Calculations on Zr6PdBi2 (#189) with SevenNet-0 (machine-learned potential) yield an atomic volume of 23 Å³/atom.
Calculations on AlB4P3As2 (#160) with GFN1-xTB (tight binding) (remark: without LO-TO splitting) yield a highest-frequency Γ mode without LO–TO splitting of 721 cm-1.